Simulation summary

Within PBE0-D3(BJ) on r2SCAN+rVV10 geometries, the reaction Ca-O + H2 → Ca-H + H-O of one molecule with one Ca-O bond in CaMgSi₂O₆ (amorphous) (one site picked for a low TS, d(Ca–O) = 2.31 Å, CN(attacked Ca) = 6 O, CN(leaving O) = 1 Si + 2 Ca, angles to the bond at O = 108°, 132°) (remark: a learned potential made the glass; the attacked bond doesn't fully break) is found to have a computed HOMO–LUMO gap of the transition-state cell at Γ of 5.39 eV and a computed Γ-point band gap of the product supercell of 5.36 eV.
Within HSE, a Ga vacancy near the interface of Al2SiO5 on GaN(0001) (1.5 Å into the GaN from interface 2, the N face, (000-1), of GaN against Al2SiO5, at a site bonded to 4 N) (remark: one site in one model; this method missed its lab check) is found to have a Fermi contact coupling of 14N at the atom carrying the most spin, charge state -2 of 34.7 MHz.
N(CH₃)₂* release from Mo((CH₃)₃CN)2(N(CH₃)₂)2* to form Mo((CH₃)₃CN)2(N(CH₃)₂)* on Mo(110) bearing a coadsorbed Zn layer of 14.3 atoms per nm² (slab cell with a surface area of 1.75 nm²) was studied in RPBE//rev-vdW-DF2 (remark: DFT didn't follow the whole path; the reactant is unbound in this method, so this means little), where its reaction barrier measured from the adsorbed reactant equals 0.57 eV.
Within transition-state theory on r2SCAN+rVV10, the etch step (*C)3CH + CH3(g) → (*C)3C• + CH4(g) (CH3• taking H) on diamond(111), with one H on each top C atom (0.88 nm² cell) (remark: this method missed its lab check on barriers; semilocal DFT tends to lower or remove radicals' barriers) is found to have a log10 of the reaction rate per free site in s⁻¹ from the gas phase at 1 Torr and 25 °C of 0.5, a log10 of the reaction rate per free site in s⁻¹ from the gas phase at 1 Torr and 250 °C of 1.9, a log10 of the reaction rate per free site in s⁻¹ from the gas phase at 1 Torr and 600 °C of 2.9 and a log10 of the rate constant in s⁻¹ for reaction from the adsorbed state at 25 °C of 7.3.
Within r2SCAN+rVV10, the etch step *TiI + *I → TiI2(g) (the Ti is an adatom, and takes I from the terrace) on Ti(0001) with 3.4 I per nm² on its terrace (1.19 nm² cell) (remark: not checked against measurements; r2SCAN+rVV10's magnetism here may be an artefact; the product is barely a minimum) is found to have a reaction energy with the products still adsorbed of 0.03 eV.
the pre-reaction complex of the gas-phase protolysis HfF₄ + CH₃SH → Hf(CH₃S)F₃ + HF (2S+1 = 1) was studied in ωB97M-V//ωB97X-D3(BJ) (remark: not checked against measurements), where its relative enthalpy ΔH at 298 K (isolated reactants taken as zero) equals -59.0 kJ mol⁻¹.
the reaction Ni(iPr-dad)2* → Ni(iPr-dad)* + iPr-dad* on Ni/Si-terminated NiSi(111) precovered with 2.6 Si per nm² (1.54 nm² cell, iPr-dad: 1,4-diisopropyl-1,4-diazabutadiene) was studied in harmonic transition-state theory on RPBE//rev-vdW-DF2 (remark: the saddle has no imaginary mode on a rigid slab; the surface itself rearranges; DFT didn't follow the whole path; may be too fast, as any rise to the separated fragments isn't counted), where its log10 of the probability of reaction per surface impingement from the gas at 300 °C equals -18.2.
Within PBEsol on HSE06 geometries, the Zn_Ga–Liᵢ center in monoclinic gallium sesquioxide (charge +1, spin 1/2, on the Ga site with 4 O at a mean 1.84 Å, about C1 symmetry, nucleus: Ga with 4 O at 1.82 to 1.89 Å, 3.24 Å from the atom with the most spin) (remark: the isotropic part lacks core polarization) is found to have an A_iso(⁶⁹Ga) of -32.3 MHz and a ⁶⁹Ga anisotropic hyperfine parameter b (A∥ = a + 2b) of -0.95 MHz.
the aqueous equilibrium [Cd(C6H6O7)(H2O)3] + 2 H2O ⇌ [Cd(C6H5O7)(H2O)5]⁻ + H⁺ (ligand, in any protonation state: citrate) was studied in r2SCAN-D4/SMD//B3LYP-D4 with no outer waters and a literature proton hydration energy (remark: the same calculation in ωB97M-V/SMD missed its lab check; the method's mean absolute error on like measurements is 4.0 log units), where its pK_a at 25 °C equals 6.0.
Within harmonic transition-state theory on rev-vdW-DF2, CH₂NH₂(ads) → CHNH₂(ads) + H(ads) on the Pt(111) surface (remark: this method missed its lab check on barriers) is found to have a log10 of the rate constant of the forward reaction in s⁻¹ at 200 °C of 5.3, a log10 of the rate constant of the forward reaction in s⁻¹ at 300 °C of 6.6, a log10 of the rate constant of the forward reaction in s⁻¹ at 400 °C of 7.5 and a log10 of the site-normalized backward rate constant in s⁻¹ at unit coverages, 300 °C of 5.7.
La-doped monoclinic ZrO₂ (P21/c) with La on 6.25% of cation sites and charge-compensating vacancies on 1.56% of O sites (on a (001) polar-phase template at -2% epitaxial strain, in its own energetically favored orientation, one Zr₃₀La₂O₆₃ quasirandom configuration) was studied in r2SCAN+rVV10 (remark: not checked against measurements), where its energy relative to the polar orthorhombic Pca2_1 film equals -1.7 meV per formula unit.
Ta(CH₃O)₃Cl₂ + CH₃OH → Ta(CH₃O)₄Cl + HCl (gas-phase protonolysis) was studied in ωB97X-D3(BJ), where its interatomic distance R(Ta-O) of the newly created bond in the first product equals 1.89 Å, its MBO(Ta–O) for the new bond in the first product equals 1.12, its Hirshfeld stockholder charge on the first product's tantalum atom equals 0.82 e, its r_H–Cl (new bond in product 2) equals 1.28 Å and its Mayer bond order (MBO) of the newly formed H–Cl bond in the second product equals 0.99.
The O_N–Si_B center in c-boron nitride (lowest-energy configuration for each charge state) was studied in HSE (remark: the pair may not be bound; not checked against measurements), where its formation energy change ΔE_form at the VBM for defect charge +2 and a -1.5% hydrostatic change in cell volume equals 297 meV, its formation energy change ΔE_form at the VBM for defect charge +2 and a +1.5% hydrostatic change in cell volume equals -290 meV, its strain-induced change in formation energy of the defect in charge state +2 with the Fermi level at the valence band maximum, most favourable orientation, (001) biaxial strain of -2% equals 819 meV, its strain-induced change in formation energy of the defect in charge state +2 with the Fermi level at the valence band maximum, most favourable orientation, (001) biaxial strain of +2% equals -247 meV, its E_form(ε = -1%) − E_form(ε = 0), uniaxial σ ∥ [110], q = +2, E_F = E_V, lowest-energy orientation equals 245 meV and its E_form(ε = +1%) − E_form(ε = 0), uniaxial σ ∥ [110], q = +2, E_F = E_V, lowest-energy orientation equals -76 meV.
Within r2SCAN on r2SCAN+rVV10 geometries, a Cl atom (bonded to Mo) of intact adsorbed MoO2Cl2 on hydroxylated (001) face of monoclinic-phase HfO₂ bearing 7.6 bridging OH groups per square nanometer (adsorbed at an areal density of 0.95/nm²) is found to have a ground-state QTAIM charge of Cl of -0.48 e, a QTAIM charge of Cl in the presence of the core hole, including the hole's charge of 0.13 e and an increase in the adsorbate's Bader electron population with the core hole (an overestimate of the charge transfer) of 0.25.
Within HSE06 on r2SCAN+rVV10 geometries, PtSSe (Se/Pt/S, bottom to top) atop monolayer SnS₂, AbC BaC stacking (stacking written from the bottom layer up, anion sites capitalized, lattice mismatch fully accommodated by strain) (remark: not checked against measurements) is found to have a valence band maximum with respect to the top-side vacuum level, at 0.45 of the Γ→K distance of -6.969 eV, a layer 1 contribution to the VBM (layers counted from the bottom) of 3 %, a layer 2 contribution to the VBM (layers counted from the bottom) of 97 %, a conduction band minimum at M relative to the top vacuum level of -5.824 eV, a layer 1 character of the conduction-band minimum (bottom layer = 1) of 98 % and a layer 2 character of the conduction-band minimum (bottom layer = 1) of 2 %.
Within HSE06 at r2SCAN's lattice, the P_Si–Va_Si center in 3C-carborundum (polytype 3C, total charge Q = 0, local symmetry Cs) (remark: the ground state's spin is unsure) is found to have a defect bond length d_P-C (shortest) of 1.749 Å.
Within DD-RSH-CAM, Rh_Ga in ordered Ga₀.₅Al₀.₅Sb (space group #115) (chemically ordered alloy) (remark: a lower state may be missing) is found to have a highest stable charge state of 1 e.
An O atom (bonded to 1 In, 1 Ga and 2 Zn; 4.00 Å from the defect) at an O vacancy (charge +2; the missing O was bonded to 2 In and 1 Ga; nearest metals Ga at 1.8 Å, In at 2.0 Å, In at 2.5 Å, In at 3.4 Å and Zn at 3.5 Å) in amorphous In-Ga-Zn oxide (In:Ga:Zn = 3:1:1) was studied in HSE06 on r2SCAN geometries (remark: such values missed their lab check; a learned potential made the glass; includes a lasting rearrangement of the glass), where its C_Q(¹⁷O) equals -2.87 MHz.
An O atom (bonded to 1 In, 1 Ga and 2 Zn; 2.99 Å from the defect) at an O vacancy (charge 0; the missing O was bonded to 1 In and 2 Zn; nearest metals Zn at 1.7 Å, Zn at 1.8 Å, In at 1.8 Å, In at 3.2 Å and Ga at 3.5 Å) in amorphous oxide with a metal composition of In:Ga:Zn = 3:1:2 was studied in HSE06 on r2SCAN geometries (remark: such values missed their lab check; a learned potential made the glass; the sign means little, as η is near 1), where its C_Q(¹⁷O) equals 2.39 MHz.
An O atom (bonded to 1 Ga and 2 Zn; 3.86 Å from the defect) at an O vacancy holding two H (charge +2; as one H on metal and a hydroxyl; the missing O was bonded to 2 Ga and 1 Zn; nearest metals Ga at 1.8 Å, Ga at 1.9 Å, Zn at 3.2 Å, Ga at 3.4 Å and Ga at 3.5 Å) in amorphous gallium-zinc oxide (2:1 Ga:Zn) was studied in HSE06 on r2SCAN geometries (remark: such values missed their lab check; a learned potential made the glass), where its C_Q(¹⁷O) equals -4.40 MHz.
Within GGA-PBEsol, cubic zinc-blende ZnO with Ce substituted on 4.17% of the cation sites and 4.17% of the cation sites left vacant for charge compensation (cell and ions relaxed to zero stress, single Zn₄₄Ce₂O₄₈ SQS cell) (remark: not checked against measurements) is found to have a total energy relative to the wurtzite structure of 15.8 meV per formula unit.
Within r²SCAN, an O atom (bonded to 1 In and 2 Ga; to 1 In and 3 Ga without the defect; 3.32 Å from the defect) at an O vacancy (charge +2; the missing O was bonded to 3 Ga; nearest metals Ga at 2.1 Å, Ga at 2.3 Å, Ga at 2.7 Å, Ga at 2.7 Å and Ga at 3.8 Å) in amorphous indium-gallium oxide (1:5 In:Ga) (remark: such values missed their lab check; a learned potential made the glass) is found to have a C_Q(¹⁷O) of 3.99 MHz and an asymmetry parameter of the nuclear quadrupole interaction of 0.44.
iridium interstitial in amorphous GeO₂ (q = +1, midgap Fermi level, mean over the most stable site in each supercell) was studied in HSE06 on r2SCAN geometries (remark: not checked against measurements; a learned potential made the glass), where its solution energy referenced to the isolated Ir atom equals -4.05 eV.
Within PW6B95-D3(BJ)//ωB97X-D3(BJ), TaH₂(CH₃O)₃ + H₂ → TaH₃(CH₃O)₂ + CH₃OH (gas-phase protonolysis) (remark: the same calculation in ωB97M-V missed its lab check on activation energies; the saddle lies below the separated products) is found to have a H(TS) − H(separated reactants) at 298 K on the singlet (S = 0) surface of 113.5 kJ mol⁻¹.
The recoil ejection of MoO2 from the surface of monolayer of MoS2, then modified (S replaced by O: 2.9 per nm²) (kick along the outward normal to the group MoO2 as a whole with ligands that it shared with its neighbours, which has 4 Mo-S and 4 O-Mo bonds to the surface and whose Mo lies 1.66 Å below the highest atom, 1.40 nm² cell at 0 K) was studied in r2SCAN+rVV10 on r2SCAN geometries (remark: not checked against measurements), where its rigid separation energy of neutral MoO₂ from the surface (no atoms relaxed) equals 17.58 eV.
The Al_Si–As_Si center in low quartz (silicon(IV) oxide) (total magnetic moment 0 μB for q = 0 and 1 μB for q = -1) was studied in DD-r2SCAN (remark: one charge is never the lowest (negative U); such barriers missed their lab check, and real ones can be far lower), where its classical barrier to electron trapping by the defect in charge state 0, from configuration-coordinate curves equals 0.03 eV, its Marcus barrier for conduction-band electron capture by the 0 charge state equals 0.00 eV and its Marcus hole-capture barrier, q = -1 equals 1.62 eV.
Within r²SCAN, oxygen interstitial (O_i) in amorphous In-Ga oxide with In:Ga = 2:1 (remark: a learned potential made the glass; not checked against measurements; it may sooner change its charge at most sites; a lower hop is often missed) is found to have a standard deviation over sites of the lowest single-hop barrier (charge 0, the O-O bond passes to another pair of O) of 0.27 eV.
the surface reaction CCHCHCHCHC_ads → CCHCHCHCC_ads + H_ads on Ir(111) with 3.9 × 10¹⁴ cm⁻² of preadsorbed N (slab cell with a surface area of 1.03 nm²) was studied in RPBE//rev-vdW-DF2 (remark: the layer rearranges into a higher form than its reference, and a lower one may exist), where its reaction barrier measured from the adsorbed reactant equals 1.32 eV.
A Ga atom (neighbours O at 1.83, 1.87 and 1.88 Å; H at 1.61 Å; nearest metal In at 3.01 Å; 1.61 Å from the defect) at an O vacancy holding one H (charge 0; as H on metal; the missing O was bonded to 2 Ga and 1 Zn; nearest metals Ga at 1.7 Å, Zn at 1.9 Å, Ga at 2.3 Å, Zn at 3.0 Å and In at 3.4 Å) in amorphous oxide with a metal composition of In:Ga:Zn = 2:1:2 was studied in HSE06 on r2SCAN geometries (remark: not checked against measurements; a learned potential made the glass; it may ionize in a larger cell; this method's Ga and In couplings were 30 to 70% too small in two measured radicals; the isotropic part lacks core polarization; this form is never the stable one in HSE06), where its A_iso(⁶⁹Ga) equals -28.7 MHz, its ⁶⁹Ga principal hyperfine coupling (smallest in magnitude) equals -15.3 MHz, its intermediate-magnitude ⁶⁹Ga A-tensor principal component equals -33.8 MHz and its ⁶⁹Ga HFC tensor principal value of greatest magnitude equals -37.1 MHz.
The Bi_Si–N_Si center in elemental silicon (Si) (lowest-energy configuration for each charge state) was studied in r²SCAN, where its lowest principal elastic dipole moment at charge 0 (positive sign: defect expands the lattice) equals -11.8 eV, its intermediate eigenvalue of the elastic dipole tensor in charge state 0 (positive for lattice expansion) equals -11.8 eV and its P_1 in the 0 charge state (elastic dipole principal values ordered P_1 ≥ P_2 ≥ P_3, positive for dilatation of the crystal) equals 8.9 eV.
An O atom (neighbours Ga at 1.85 Å (which has 5 O), Ga at 1.90 Å (3 O), Zn at 1.97 Å (5 O); 3.24 Å from the defect) at an O vacancy (charge 0; the missing O was bonded to 3 Ga; nearest metals Ga at 1.5 Å, Ga at 1.7 Å, Ga at 2.9 Å, Ga at 3.0 Å and Zn at 3.5 Å) in amorphous gallium-zinc oxide (5:1 Ga:Zn) (broadening width 1 eV, energies corrected to reproduce the experimental peak in ZnO) was studied in r2SCAN with a full core hole (remark: not checked against measurements; a learned potential made the glass), where its O K-edge absorption intensity at the top of peak 1 of 3 (as a cross section) equals 0.91 Mb, its maximum cross-section σ_max of O K-edge absorption peak 2 of 3 equals 1.16 Mb and its σ_peak (O K-edge XAS, peak 3 of 3) equals 0.40 Mb.
Within PBEsol (partly with r2SCAN force constants) + T-matrix and Boltzmann transport, Be on In's site in bixbyite In2O3 (space group Ia-3) (C2-symmetric In site, charge +3, Be relaxed off the site, no free-carrier scattering) (remark: the same calculation in r2SCAN missed its lab check on dopants that give free carriers; the defect's scattering is probably a little low) is found to have a lattice heat conductivity for 1 × 10¹⁷ defects per cubic centimetre at 300 K of 12.8 W m⁻¹ K⁻¹, a lattice thermal conductivity at 300 K for a defect concentration of 1 × 10¹⁸ cm⁻³ of 12.7 W m⁻¹ K⁻¹, a k_L (300 K, defect conc. 1e19 cm⁻³) of 12.3 W m⁻¹ K⁻¹, a k_ph (300 K, defect conc. 1e20 cm⁻³) of 9.64 W m⁻¹ K⁻¹ and a lattice thermal conductivity (LTC) with 1 × 10^21 defects/cm^3 at T = 300 K of 5.07 W m⁻¹ K⁻¹.